Calculated properties

Calculations on AlB8Hf2Ta (P6/mmm, #191) with r²SCAN yield an E_form of -0.7 eV per atom.

With DFT-LDA, we obtain for NaInSnF6 (P312) (remark: doubtful: it includes the strain energy of another functional's geometry) an E_form of -2.6 eV per atom.

Calculations on Cu4GaSc (F-43m, #216) with GGA-PBEsol yield an E_form of -0.3 eV per atom.

Calculations on BiSbS3 (Pmn21) with r2SCAN+rVV10 yield an E_form of -0.4 eV per atom.

With GGA-PBEsol, we obtain for Al4CuGa2La (P4/mmm, #123) an E_form of -0.4 eV per atom.

With r2SCAN+D3(BJ)-ATM, we obtain for AlCdNO (Pmc21, #26) an E_form of -1.5 eV per atom.

With optB86b-vdW, we obtain for PbPd5 (C2/m, #12) (remark: doubtful: it includes the strain energy of another functional's geometry) an E_form of -0.2 eV per atom.

Calculations on Cr2Hf3Mo6Zr (R3m, #160) with MACE-MPA-0 (machine-learned potential) yield an E_form of -0.1 eV per atom.